CH3CH2C(C)O adsorbed on the Ru (10-15) facet by rev-vdW-DF2 (remark: this method missed its lab check) -> formation energy E_f with respect to gaseous CH4, H2O and H2 2.16 eV
amorphous InGaZnO4 with a low mass density of 5.53 g cm⁻³, O atom (bonded to 1 In and 2 Ga; 3.28 Å from the defect) at interstitial H (charge +1; as a hydroxyl; nearest metals Ga at 2.4 Å, Ga at 2.5 Å, In at 2.7 Å, Ga at 2.8 Å and In at 3.5 Å) by r2SCAN (remark: such values missed their lab check; a learned potential made the glass; the sign means little, as η is near 1) -> ¹⁷O NMR quadrupolar coupling parameter C_Q 3.64 MHz, η (EFG) 0.90
a-SiO2 with an OH site density of 4.1 sites/nm², reaction O-H* + ZrCl4 → O-ZrCl3* + HCl, 1.45 nm² surface unit cell, gas-phase pressure of 10 Pa by transition-state theory on optB88-vdW//r2SCAN+rVV10 (remark: r2SCAN+rVV10 missed its lab check on sticking probabilities; one patch of a glass that a learned potential made; the slab has a lower form) -> E_a(from adsorbed state, 250 °C) in the Arrhenius rate law 0.48 eV, log10 of the forward rate constant from the adsorbed state (s⁻¹) at 250 °C 8.0, log10 of the reverse rate constant in s⁻¹ at 250 °C 9.4, log10 of the probability of reaction per gas-surface collision at 250 °C 0.0
Mo(110)-(2×1) with 0.5 ML of O in threefold hollow sites, surface Mo atom (bonded to O and 10 Mo, and to C of the adsorbate; 1.0 Å below the adsorbate-free surface's top heavy atom; one of 2 alike) beside reacted W(CO)6 (split into C5O5W (on Mo and O) and CO (on Mo)), areal coverage of 0.89 per square nanometer by r2SCAN+rVV10 (remark: other products may be lower) -> Mo–O bond length 2.10 angstrom, shortest Mo–Mo bond length 2.65 angstrom, longest Mo–Mo bond length 3.30 angstrom, distance from surface Mo to the bonded C atom of the adsorbate 2.00 angstrom
hydroxylated m-HfO2(-111) with terminal and bridging OH coverages of 2.3 and 2.3 nm⁻², C atom (in C4H11HfN2; bonded to 3 H and N; one of 3 alike) of the adsorbed product of the step O-Hf(NMe2)3* → O-Hf(NMe2)(NMeCH2)* + HNMe2 (earlier: Hf(NMe2)4 binds at O-H and loses NMe2 as HNMe2), areal coverage of 0.76 per square nanometer by r2SCAN on r2SCAN+rVV10 geometries (remark: the product may have lower forms) -> ground-state Bader charge of C 0.26 e, Q_Bader of C (final state, incl. core-hole charge) -0.80 e, extra electrons in the adsorbate's Bader volumes with the core hole relative to the ground state (overestimate of charge transfer) 0.16, difference between the highest and lowest initial-state C 1s shifts of like atoms 0.14 eV
gaseous AuMe3(PMe3)⁺, doublet, cation of: trimethyl(trimethylphosphine)gold by ωB97X-D3(BJ) -> E_ZPE 6.107 eV
gas-phase dissociation SnMe3(acac)⁺ → SnMe2(acac)⁺ + CH3, acac: acetylacetonato by ωB97M-V//ωB97X-D3(BJ) (remark: not checked against measurements) -> fragmentation energy at 0 K 0.27 eV
one Li atom on substrate-free monolayer 1H-WSe2 with a W-centred vacancy complex that includes all six Se neighbours, three from each face by RPBE on r2SCAN+rVV10 geometries (remark: not checked against measurements; the empty opening is metastable; leaving the opening costs more) -> through-plane migration barrier across the sheet from the landing site 0.10 eV
Co_3 on Si(111) terminated with 1 ML CH3, counted as one CH3 per top Si atom, most stable structure that is 3D or stands on the surface by r2SCAN+rVV10 (remark: may include a change of the surface itself; an atom lies within the surface) -> r_min(Co-Co) within the cluster 2.33 angstrom, d_min(H_surf) 1.71 angstrom, overall charge state of the cluster from Bader charge analysis -0.81 e, cluster-projected net spin moment, Hirshfeld scheme 3.3 Bohr magnetons, adhesion energy relative to the free cluster frozen in its supported geometry (positive = bound) 3.40 eV
the gas-phase dissociative ionization e⁻ + Co(O)H → CoO⁺ + H + 2 e⁻ by PBE0-D3(BJ)//ωB97X-D3(BJ) (remark: not checked against measurements) -> reaction threshold energy from thermochemistry at 0 K 11.05 eV
clean Cu(111), reaction CoCp2 → C10H9Co* + H* (by C-H scission; CoCp2 = bis(cyclopentadienyl)cobalt), in-plane cell area 0.88 nm² by RPBE//r2SCAN+rVV10 (remark: not checked against measurements) -> ΔE_r for forming the adsorbed products from the non-interacting reactants, with the surface annealed 0.64 eV
anatase (titanium dioxide), H interstitial migration, path: the lowest for long-range travel within one plane, charge +1 by HSE06 (remark: a rival form or path lies close; not checked against measurements) -> activation volume for migration (positive when the barrier increases with pressure) 0.9 Å3, slope of migration energy vs. tensile biaxial strain in the (001) plane -25 meV/%, smallest signed change in migration barrier per unit tensile strain over all orientations, uniaxial stress along [100] -26 meV/%, highest change in migration barrier per unit tensile strain over all orientations, uniaxial stress along [100] 5 meV/%
the gas-phase reaction Al(CH3)2Cl → Al(CH3) + CH3Cl by ωB97M(2)//PBE0-D3(BJ) (remark: not checked against measurements) -> molar enthalpy of reaction at 298 K 344.7 kJ mol⁻¹
one sulfur atom incorporated on the tungsten sublattice of tetragonal WSi2 at 5.1 Å below the silicon-terminated (112) face, S displaced from the lattice site after relaxation by rev-vdW-DF2 (remark: this method missed its lab check on pure metals) -> S-for-W substitutional energy with μ(S) = E(H2S, gas) − E(H2, gas) and μ(W) = E(solid W) per atom 3.94 eV
Y-doped antipolar orthorhombic Pbca Hf0.5Zr0.5O2 with 12.5% Y on the cation sites and 3.12% charge-compensating O vacancies on the O sites, stress-free, Hf14Zr14Y4O62 SQS supercell, one configuration by r2SCAN+rVV10 -> mean Y charge state from Bader partitioning, positive for electron loss 2.25 e, mean Hf charge state from Bader partitioning, positive for electron loss 2.72 e, mean Zr charge state from Bader partitioning, positive for electron loss 2.68 e, mean O charge state from Bader partitioning, positive for electron loss -1.36 e
C substituting for Si at the (011) twin boundary in C54 TiSi2, 3.53 solute atoms per nm², with a the shortest axis and c the longest by LAK + Landauer transport (remark: the same calculation in r2SCAN missed its lab check on pure metals' clean boundaries) -> RA_doped − RA_clean 0.173 fΩ m², area-normalized resistance 0.983 fΩ m², average reflection probability R 37.7 %, G/A (Landauer) 0.3838 ×10¹⁵ S/m²